With MACE-MPA-0 (machine-learned potential), we obtain for ordered Cd₀.₅Zn₀.₅Se₀.₂₅Te₀.₇₅ in P4̄m2, No. 115 an E_form of -0.51 eV per atom.
Calculations on ordered AgGe₀.₅Si₀.₅S₂ in Fmm2, No. 42 with DFT (r2SCAN) yield an E_form of -0.40 eV per atom.